DFT results

When NiBiTe (No. 31) is calculated with r2SCAN (remark: without LO-TO splitting), the top zone-centre optical mode is 199 cm⁻¹. We ran rVV10 on CB4Cl6O (R3m) (at 1.5 GPa) and found that its calculated smallest valence-to-conduction band gap at the same k-point is 3.913 eV.